First-principles data

1. Co3Nd2B2C4 (Cmmm): PBE average volume per atom 10.3 A^3/atom
2. RuTiO3 (Cc): PBE+U relative energy vs. the R3c polymorph -1.61 meV atom⁻¹
3. FeCl2, sheet, on the lattice of FeBr2: WC D(E) averaged from about 0.2 eV below to about 0.2 eV above E_F 1.125 states/eV per atom, spin polarization near the Fermi level -100 %, max. atomic spin moment m_s 3.518 μB
4. ScHf2Nb (Pmm2), -1.5% biaxial strain in the (001) plane: PBE unit-cell edge length a 3.071 Å, cell parameter along the b axis 4.914 Å, length of lattice vector c 5.627 Å, density 9.677 g/cm³, ⟨d_NN⟩ 3.006 Å, minimum first-shell distance around Hf 2.968 Å
5. NbVS4, sheet, uniaxially strained by +2% along a shortest lattice vector, transverse dimensions unchanged: PBE ⟨d_NN⟩ 2.417 Å, thickness d from the bottommost to the topmost atom 3.081 Å, minimum first-shell distance around S 2.403 Å, d_max from S to its first coordination shell 2.477 Å
6. 1T-hafnium disulfide, biaxially strained by -3% in the (0001) plane: optB88-vdW E_strained − E_unstrained 22.85 meV atom⁻¹, avg. in-plane stress (+ = tension) -5.755 GPa
7. NbZr2HfO8 (P-4m2): PET-OMat-S (machine-learned potential) (remark: without LO-TO splitting) highest optical phonon frequency at Γ 673 cm-1
8. HfSiC2 (P3m1), biaxially strained by -1% in the (11-20) plane: PBE+SOC (remark: doubtful) hole conductivity effective mass (directional harmonic mean) 0.833 m0
9. Mg8S7Se (P3m1), +1% uniaxial strain along [0001], other dimensions held: PBE electron effective mass 0.25 m0
10. SnCdO2 (P4mm), at 2 GPa: PBEsol computed E_g 0.00 eV
11. CdI2, sheet: PBE ionisation energy 6.41 eV
12. ordered Ge0.5Si0.5O2 (P-3m1): MACE-MPA-0+D3(BJ) (machine-learned potential) average volume per atom 19.0 A^3/atom